Computed values

Within r2SCAN+rVV10 with HSE06 band edges, the orthorhombic perovskite-type sodium tantalate (120)–silver(111) interface is found to have an electron barrier of 0.10 eV.
β-Ga₂O₃(100) covered by ruthenium diboride was studied in r2SCAN with HSE06 band edges (remark: this method failed its lab check), where its electron barrier equals 0.23 eV and its hole barrier equals 3.96 eV.
Within r2SCAN with HSE06 band edges, germanium(110) covered by PtSn₄ (remark: this method failed its lab check) is found to have an electron barrier of 0.70 eV and a hole barrier of -0.04 eV.
Within r2SCAN with HSE06 band edges, NbPtSi on Ge(001) (remark: this method failed its lab check) is found to have an electron barrier of 0.57 eV and a hole barrier of 0.09 eV.
Within r2SCAN+rVV10 with HSE06 band edges, the zinc(0001)–single-layer hafnium disulfide interface (remark: this method failed a lab check: a barrier's change between two contacts, against spectra) is found to have an electron barrier of 0.279 eV and a hole barrier of 1.774 eV.
a Nb₄N₅(001) contact to potassium hexachloroplatinate (100) was studied in r2SCAN+rVV10 with HSE06 band edges (remark: this method failed a lab check: a barrier's change between two metals on one substrate), where its electron barrier equals 0.49 eV and its hole barrier equals 2.44 eV.
Within r2SCAN with HSE06 band edges, silicon(110) covered by tantalum carbide (remark: this method failed its lab check) is found to have an electron barrier of 0.43 eV and a hole barrier of 0.69 eV.
Within r2SCAN+rVV10 with HSE06 band edges, the ruthenium(101̄0)–single-layer h-BN interface is found to have an electron barrier of 2.332 eV and a hole barrier of 3.289 eV.
Measurements on Al on ZnS find a Schottky barrier for electrons of 0.8 eV (300 K). Fm-3m Al(110) on F-43m ZnS(110) was studied in r2SCAN+rVV10 with HSE06 band edges (remark: this method failed a lab check: a barrier's change between two metals on one substrate), where its electron barrier equals 1.20 eV and its hole barrier equals 2.21 eV.
amorphous La₀.₆Nb₀.₄O₁.₉/gallium nitride was studied in r2SCAN with hybrid band edges (remark: a learned potential made the glass; this method failed a lab check: barrier for electrons), where its electron barrier equals 1.429 eV.
Within r2SCAN+rVV10 with HSE06 band edges, a LaZn₅(101̄0) contact to xenon difluoride (101) (remark: this method failed a lab check: a barrier's change between two metals on one substrate) is found to have an electron barrier of 0.48 eV and a hole barrier of 3.40 eV.
Within r2SCAN with HSE06 band edges, ZrMo2 on SiGe(110) (remark: this method failed its lab check) is found to have an electron barrier of 0.55 eV and a hole barrier of 0.49 eV.